Computed values

SrBiO2Br (#11), (010) slab, 10.6 Å film by r2SCAN+rVV10 → electron affinity χ 1.87 eV
CaAgF3 (R3c), (11-20) surface, 5.9 Å film by r2SCAN → electron affinity χ 2.99 eV
Na2Li2SrP2 (#166), (11-20) slab, 11.1 Å film by PBEsol → electron affinity χ 2.65 eV
Ga5NPAs3 (#8), (010) slab, 7.6 Å film by PBEsol → electron affinity χ 3.89 eV
MgCu2SiSe4 (#121), (100) slab, 5.7 Å film by HSE06 (remark: doubtful: the cells may differ in a second way, such as a distortion that only some of them made, so their differences needn't come from the stated change) → electron affinity χ 2.72 eV
ordered Mg0.5Zn0.5S (#122), (110) slab, 9.8 Å film by PBEsol+D3(BJ) → electron affinity χ 3.39 eV
SrTeF6 (#12), (100) slab, 8.9 Å film by PBEsol → electron affinity χ 2.61 eV
RbBrF6 (R-3m), (11-20) surface, 11.7 Å film by TASK → electron affinity χ 3.60 eV